the aqueous species Co(NH3)6²⁺ (octahedral coordination, spin quartet) was studied in ωB97M-V/SMD//B3LYP-D4 with no outer waters, where its Co–N(ammine) Wiberg bond order equals 0.18.

Within ωB97M-V/SMD//B3LYP-D4 with no outer waters, the aqueous species Co(NH3)3(H2O)3²⁺ (octahedral coordination, spin quartet) is found to have a Co–N(ammine) Wiberg bond order of 0.21, a smallest Co–O(water) Wiberg bond index (WBI) of 0.13 and a maximum cobalt–water bond order (Wiberg) of 0.14.